First-principles data

PET-MAD (a learned potential) predicts that the S-doped Cu Σ17(530) grain boundary (structure II, open substitutional site) has a segregation energy normalised per defect of -0.513 eV, a grain boundary energy (GBE) of 1.06 J/m2 and an excess volume V_ex of 0.828 Å. PET-MAD (a learned potential) gives the O→O hop of Al across Si⁴⁺ at the (111) Si/SiO2 interface (model A, site 2, θ(Si–O–Si) = 117°, 120°) an E_f (relative to the atom in c-Si) of 2.39 eV and a hop reaction energy (E_FS − E_IS) of 0.368 eV. PET-MAD (a learned potential) predicts that a Σ17(334) grain boundary in Mo with its tight atom taken out, in a 2-fold cell has a segregation energy normalised per defect of -2.02 eV, a grain boundary energy (GBE) of 1.96 J/m2 and an excess volume V_ex of 0.187 Å. PET-MAD (a learned potential) predicts that a Σ13(134) CSL boundary in Cu whose atomic site of large local volume is vacant has a segregation energy normalised per defect of -0.0120 eV and an excess volume V_ex of 0.594 Å.